DFT results

HfCl4 on Pt(111) precovered with 0.25 ML O in fcc sites, (2×2) cell, molecular adsorption, coverage 0.94 nm⁻² by r2SCAN+rVV10 (remark: a bond of the surface opens) → shortest Hf(adsorbate)-Pt(surface) bond length 3.16 Å, shortest Cl(adsorbate)-Pt(surface) bond length 2.42 Å, shortest Hf(adsorbate)-O(surface) bond length 1.87 Å, maximum change in Hf–Cl bond length upon adsorption 0.237 Å